First-principles data

r2SCAN predicts that C on Si's site near the interface of SiO2 on the polar faces of 4H-SiC (1.3 Å into the amorphous SiO2 from interface 2, the C face, (000-1), of 4H-SiC against SiO2, at a site bonded to 4 O) (remark: one site in one model; one charge is only metastable; the same calculation in HSE06 missed its lab check) has an ε(+2/+1) − E_VBM, 4H-SiC of -0.56 eV, an ε(+2/0) − E_VBM, 4H-SiC of -0.35 eV and an ε(+1/0) − E_VBM, 4H-SiC of -0.15 eV.